Simulation summary

Compound, Space group, Case, Method, Vacuum work function [eV]
TaW₃Ag intermetallic, "Cm, monoclinic", "(010) face, 4.6 Å slab", r2SCAN, 4.57